DFT results

bare amorphous HfO2, reaction Ru(tmm)(CO)3 → Ru(tmm)(CO)2* + CO (Ru(tmm)(CO)3 = tricarbonyl(trimethylenemethane)ruthenium) at a full inhibitor layer of aniline (bound by aniline → C6H6N* + H*; 1.7 per nm²), less one molecule per cell,, 1.19 nm² cell, gas at 10 Pa by transition-state theory on HSE06-D3(BJ)//r2SCAN+rVV10 (remark: not checked against measurements; one patch of a glass that a learned potential made; the reference layer relaxed to a lower form; with estimated vibrations) => Arrhenius activation energy of the reaction from the adsorbed state (250 °C) 1.36 eV, log10 of the rate constant of the reaction from the adsorbed state in s⁻¹ (250 °C) 0.0, log10 of the reverse rate constant in s⁻¹ (250 °C) 8.7, Arrhenius activation energy of desorption of the gaseous product (250 °C) 0.34 eV, log10 of the rate constant of desorption of the gaseous product in s⁻¹ (250 °C) 11.7, log10 of the reaction probability per collision (250 °C) -7.5
dried amorphous SiO2, with strained, exposed Si and 1.4 free OH per nm², reaction O-H* + Ru(tmm)(CO)3 → O-Ru(CO)3(tmm·H)* (Ru(tmm)(CO)3 = tricarbonyl(trimethylenemethane)ruthenium) at a full inhibitor layer of (dimethylamino)trimethylsilane (bound by SiMe3(NMe2) → SiC3H9* + C2H6N*; 0.7 per nm²), 1.45 nm² cell, gas at 10 Pa by transition-state theory on rev-vdW-DF2//r2SCAN+rVV10 (remark: not checked against measurements; one patch of a glass that a learned potential made; the slab has a lower form; with estimated vibrations) => Arrhenius activation energy of the reaction from the adsorbed state (250 °C) 1.04 eV, log10 of the rate constant of the reaction from the adsorbed state in s⁻¹ (250 °C) 2.7, log10 of the reverse rate constant in s⁻¹ (250 °C) 2.2, log10 of the forward rate per site in s⁻¹, ignoring the reverse reaction (250 °C) -6.1
bare Ru(0001), reaction Ir(acac)3 → C15H20IrO6* + H* (by C-H scission; Ir(acac)3 = tris(acetylacetonato)iridium) at a full inhibitor layer of (dimethylamino)trimethylsilane (bound by SiMe3(NMe2) → SiC5H14N* + ½ H2; 1.9 per nm²), less one molecule per cell,, 1.57 nm² cell, gas at 10 Pa by transition-state theory on optB88-vdW//r2SCAN+rVV10 (remark: not checked against measurements; with estimated vibrations) => Arrhenius activation energy of the reaction from the adsorbed state (250 °C) 0.07 eV, log10 of the rate constant of the reaction from the adsorbed state in s⁻¹ (250 °C) 12.4, log10 of the reverse rate constant in s⁻¹ (250 °C) 8.7, log10 of the reaction probability per collision (250 °C) 0.0
pristine Cu(111), reaction Co(CO)3(NO) → Co(CO)2(NO)* + CO* at a full inhibitor layer of aniline (bound by aniline → C6H6N* + ½ H2; 5.4 per nm²), less one molecule per cell,, 1.48 nm² cell, gas at 10 Pa by transition-state theory on rev-vdW-DF2//r2SCAN+rVV10 (remark: not checked against measurements; the top may be a constrained point on the way into the layer; with estimated vibrations) => Arrhenius activation energy of the reaction from the adsorbed state (250 °C) 1.75 eV, log10 of the rate constant of the reaction from the adsorbed state in s⁻¹ (250 °C) -4.3, log10 of the reverse rate constant in s⁻¹ (250 °C) 10.5, log10 of the forward rate per site in s⁻¹, ignoring the reverse reaction (250 °C) -15.5
bare W(110), reaction [C4H10Si]H* + HfCl4 → [C4H10Si]HfCl3* + HCl at a full inhibitor layer of butylsilane (bound by SiH3(nBu) → SiC4H11* + ½ H2; 4.7 per nm²), less one molecule per cell,, 1.48 nm² cell, gas at 10 Pa by transition-state theory on optB88-vdW//r2SCAN+rVV10 (remark: not checked against measurements; from a constrained structure, not a true saddle; the reference layer relaxed to a lower form; the top may be a constrained point on the way into the layer; with estimated vibrations) => Arrhenius activation energy of the reaction from the adsorbed state (250 °C) 0.57 eV, log10 of the rate constant of the reaction from the adsorbed state in s⁻¹ (250 °C) 6.1, log10 of the reaction probability per collision (250 °C) -3.4
bare (100) face of TiN, reaction Cu(dmap)2 → Cu(dmap)* + dmap* (Cu(dmap)2 = bis(1-dimethylamino-2-propoxo)copper), 1.78 nm² cell, gas at 10 Pa by transition-state theory on rev-vdW-DF2//r2SCAN+rVV10 (remark: this method missed its lab check on sticking probabilities; a higher saddle may lie on the way; a lower path may exist; a structure isn't fully relaxed; the adsorbed molecule has a nearly broken bond) => Arrhenius activation energy of the reaction from the adsorbed state (250 °C) 0.66 eV, log10 of the rate constant of the reaction from the adsorbed state in s⁻¹ (250 °C) 6.7, log10 of the forward rate per site in s⁻¹, ignoring the reverse reaction (250 °C) 4.1